Computed values

With PBEsol, we obtain for dittmarite-type KH2MnPO5 (remark: not the ground state) a magnetization M of 0.50 μB per atom. With PBEsol, we obtain for Cs3VO2S2 in Imm2, No. 44 a calculated band-gap energy of 2.26 eV. Calculations on a two-dimensional crystal of Hf3SnS8 in P2/m, No. 10 (1L) with LDA yield an E_vac − E_CBM of 6.04 eV. With HSE06, we obtain for a sheet of MgMn2Cl6 in C2/m (1 layer) (remark: not the ground state) a valence band maximum below the vacuum level of 7.85 eV. Calculations on Sr2Pd4Zn5 in Fmmm with r2SCAN yield a lattice parameter a of 5.531 Å, a unit-cell edge length b of 9.794 Å and a cell parameter along the c axis of 15.84 Å. Calculations on In substituting for Ir in Mn2IrRhCo2Al2 in P-4m2 (1 in 4) with PBEsol yield a density of states within about 0.4 eV of the Fermi energy of 0.567 states/eV per atom, a spin polarization around the Fermi energy of 60.50 %, a net spin magnetisation per cell of 32.27 μB and a maximum spin magnetic moment on a single atom of 3.007 μB. With PBEsol, we obtain for TiCoAs(010) surface in Pnma, No. 62 (film thickness 3.7 Å) a work function φ of 4.41 eV. With HSE06, we obtain for Na substituting for Ti in TiCr2 in Fd-3m (1 in 8) a substitutional energy of 5.65 eV. Calculations on a Ti atom occupying a Cd lattice site in sphalerite-type CdSe (1 of 16 replaced) with GAM (remark: doubtful: it includes the strain energy of another functional's geometry) yield a substitutional energy of 0.69 eV. Calculations on IrPtTe6 in R-3, No. 148 with r2SCAN yield a formation energy from the elements of -0.21 eV atom⁻¹. With r2SCAN, we obtain for an As atom occupying a S lattice site (site 3 of 4) in Pb5Sn3S4Se4 in Pmm2, No. 25 (25% As substitution) (remark: doubtful: the cell's symmetry or starting geometry may have kept it from a lower structure) a lattice parameter a of 6.019 Å, a unit-cell edge length b of 5.980 Å, a cell parameter along the c axis of 12.32 Å, an average of the 6 shortest interatomic distances from the doping site of 3.008 Å and a relative change in volume per atom of -0.246 %. Calculations on As substituting for S in SiSSe in C2/m (6.25% As) with TASK yield a net spin magnetisation per cell of 1.006 μB and a maximum spin magnetic moment on a single atom of 0.412 μB.